DFT results

α-cristobalite SiO2(101) slab bearing 4.9 NH2 per square nanometer of surface, band of the Si-N stretch of NH bonded to Hf and Si (mixed with the motion of the slab's own bonds; one mode per cell) at the reacting site after the step N-H* + HfCl4 → N-HfCl3* + HCl, slab model with a cell area of 1.6 nm² by PBEsol (remark: not checked against measurements; one of several forms of this termination; the product may have lower forms; rough, from few k-points) -> total in-plane IR intensity per cell (both components added) 220 km/mol
Si0.5Ge0.5(100)-(2×1), with one H on each dimer atom, surface Si atom (bonded to H, 2 Si and Ge; 0.1 Å below the surface's top heavy atom) by r²SCAN on r²SCAN+rVV10 geometries (remark: one random arrangement of the alloy) -> ground-state QTAIM charge of Si 0.71 e, Bader charge on Si in the core-hole state, including the charge of the hole -0.53 e
H interstitial near the interface of noncrystalline SiO2 on noncrystalline InGaZnO4 (model 2), within amorphous SiO2, 0.4 Å off interface 2, attached to 1 O in charge state q = +1, to 1 Zn in charge state q = -1 by HSE06 (remark: one site in one model; its depth differs with its charge) -> total spin magnetization in charge state +1 0.00 Bohr magnetons, d_min of the H atom (bond to O, q = +1) 0.965 Å, IAO atomic charge of H for the defect in charge state +1 0.40 e
gaseous RuO2H, name: hydridodioxoruthenium by r²SCAN-D4//ωB97X-D3(BJ) (remark: not checked against measurements) -> VIE 10.44 eV, adiabatic ionisation energy to the rearranged cation 9.11 eV, EA_v 2.34 eV, AEA 2.66 eV, first VDE of the corresponding monoanion 2.65 eV
gaseous TeCl(NH2), name: amidochlorotellurium by CCSD(T)//ωB97X-D3(BJ) (remark: not checked against measurements) -> VIE 8.60 eV, adiabatic ionization potential 8.39 eV, EA_v 0.09 eV, AEA 1.45 eV, first VDE of the corresponding monoanion 3.00 eV
clean Cu2O(111) surface, ordered monolayer of the phosphonic acid C12H11O3P (R-PO(OH)2 → RPO3H* + H*, R = biphenyl-4-yl, H* on a surface anion) by rev-vdW-DF2 (remark: this kind of calculation missed its lab check; a non-stoichiometric surface may be more stable; at one density or more, not every molecule is bonded to the surface; at one density or more, protons moved, so the layer isn't quite the equation's product; at one density or more, includes a rearrangement of the surface) -> packing density with the lower energy per molecule (3.23 vs. 4.84) 3.23 molecules/nm²
S on Pd's site in free-standing monolayer PdS2 (pentagonal) by r²SCAN+rVV10 -> most stable charge state for EF at midgap 0.00 e
H2S adsorbed on Si(100)-(2×1), with one Br on each dimer atom, coverage 0.85 per nm², intact by RPBE-D3//r²SCAN+rVV10 (remark: not checked against measurements) -> adsorption energy E_ads (negative = exothermic) -0.20 eV